Task: estimate the TASK result for oxygen vacancy near the a-HfO2/a-In3GaZn2O8 interface (z = 3.9 Å into a-In3GaZn2O8 (z = 0 at interface 2), bonding neighbors: 4 In) (remark: one site in one model; one charge is only metastable; the glass itself may hold the carrier; the defect moves or rebonds away from this site; not converged with the cell's size; a lower structure may be missing; the same calculation in HSE06 missed its lab check).
Answer: transition level above valence band of amorphous In3GaZn2O8 (+2/0) 2.24 eV